Calculated properties

- H/Ni(111) (ferromagnetic), the most weakly bound atom of an adsorbed layer of 14.7 H atoms/nm² (7 per cell), with the others left on the surface, most stable site: rev-vdW-DF2 perpendicular height of hydrogen measured from the outermost atoms of the clean surface 0.94 Å, shortest H–Ni distance 1.66 Å, nearest-neighbor H–H distance between this atom and the rest of the layer 2.47 Å, partial charge on H from Bader analysis -0.19 e, change in the slab's magnetic moment -3.7 μ_B